r²SCAN predicts that Mn3AuN (P-4m2) (+3% biaxial strain in the (110) plane) has a lattice constant a of 4.094 Å, a lattice constant c of 4.084 Å, a density of 9.128 g/cm³, a mean distance to the nearest neighbour of 2.200 Å, a shortest distance from Au to its first shell of neighbours of 2.820 Å and a longest distance from Au to its first shell of neighbours of 2.967 Å.